Simulation summary

LDA gives Au2 Sb1(0001) surface (P6₃/mmc) (slab thickness = 12.8 Å) (remark: doubtful) a work function of 4.39 eV.